Crystal	Space group	Case	Method	Result
SiGe	Cc	-3% biaxial strain parallel to (010), zero out-of-plane strain	CHGNet 0.3.0 (machine-learned potential)	strain energy per atom 20.30 meV/atom; average in-plane stress (σxx + σyy)/2 (tensile > 0) -5.581 GPa
Y₂Sc₂InN₅	R3m	uniaxial [0001] strain of -0.75%	PET-OMAD-S (machine-learned potential)	strain energy per atom 0.704 meV/atom; σ_uniaxial (tensile > 0) -2.323 GPa
t-Se	-	uniaxial [11-20] strain of -0.8%	optB88-vdW	strain energy per atom 0.110 meV/atom; σ_uniaxial (tensile > 0) -0.172 GPa
TaNbSe5	Cm	+1.5% uniaxial strain along [001]	DFT (PBE)	strain energy per atom 0.053 meV/atom; σ_uniaxial (tensile > 0) 0.247 GPa
WMoS₄	-	freestanding sheet, uniaxially strained in-plane by +1%, normal to a shortest lattice vector	GFN1-xTB (tight binding)	strain energy per atom 0.871 meV/atom; 2D uniaxial stress σ (positive in tension) 0.907 N/m
Zr₁₀Al₆O	P-31m	-3.6% biaxial strain parallel to (11-20), zero out-of-plane strain	PET-MAD-S 1.6 (machine-learned potential)	strain energy per atom 36.17 meV/atom; average in-plane stress (σxx + σyy)/2 (tensile > 0) -8.752 GPa
InNbO₄	P2/c	applied [001]–[010] shear of +5.4%	DFT (PBE)	strain energy per atom 7.374 meV/atom; shearing stress (τ) 3.455 GPa
MgGaAlO₄	Imma	uniaxial [100] strain of -2.4%	DFT (PBEsol)	strain energy per atom 4.846 meV/atom; σ_uniaxial (tensile > 0) -6.274 GPa
Sr2ZnBi2	Ibam	-1.2% uniaxial strain along [001]	r2SCAN meta-GGA	strain energy per atom 0.945 meV/atom; σ_uniaxial (tensile > 0) -0.708 GPa
Ge5Si	P3m1	+2.25% biaxial strain in the (11-20) plane	GFN1-xTB (tight binding)	strain energy per atom 9.703 meV/atom; average in-plane stress (σxx + σyy)/2 (tensile > 0) 2.742 GPa
NaLaZr2O6	Pmma	+2.4% biaxial strain in the (010) plane	r2SCAN meta-GGA	strain energy per atom 15.04 meV/atom; average in-plane stress (σxx + σyy)/2 (tensile > 0) 7.413 GPa
TiO₂	P6₂22	biaxial ε∥ = +1%, (10-10) plane	Buckingham (force field)	strain energy per atom 0.780 meV/atom; average in-plane stress (σxx + σyy)/2 (tensile > 0) 0.596 GPa
InAlO3	R3c	+1.5% uniaxial strain along [1-100]	DFT (PBEsol)	strain energy per atom 1.957 meV/atom; σ_uniaxial (tensile > 0) 4.251 GPa
moganite (SiO₂)	C2/c	ε = +2% along [001], all other strain components zero	DFT (PBEsol)	strain energy per atom 0.487 meV/atom; σ_uniaxial (tensile > 0) 1.023 GPa
inverse perovskite Ba3PbO	Pm-3m	-2.4% biaxial strain in the (001) plane	PBE+D3(BJ)	strain energy per atom 10.66 meV/atom; average in-plane stress (σxx + σyy)/2 (tensile > 0) -2.228 GPa
Na₃Cl₂Br	I4/mmm	biaxial ε∥ = +3%, (110) plane	DFT (PBEsol)	strain energy per atom 5.554 meV/atom; average in-plane stress (σxx + σyy)/2 (tensile > 0) 1.436 GPa